First-principles data

Calculations on Be on Si's site next to Ga on Si's site in 4H-SiC [P63mc] (4H polytype, charge 0, spin 1/2, on the hexagonal site of Si and the hexagonal site of Si, about C1 symmetry, nucleus: Si with 4 C at 1.86 to 1.90 Å, 1.86 Å from the atom with the most spin) with DD-PBE0 on HSE06 geometries (remark: not fully relaxed; probably depends on the cell's size; the isotropic part lacks core polarization) yield a ²⁹Si isotropic hf coupling (A$_{xx}$ + A$_{yy}$ + A$_{zz}$)/3 of 10.2 MHz and an A$_{dip}$(²⁹Si) (A∥ = A$_{iso}$ + 2A_dip) of 0.19 MHz.